Calculated properties

MgSiO₃ [C2/m, monoclinic], (100) face, t_film = 12.6 Å by PBE -> electron affinity 3.20 eV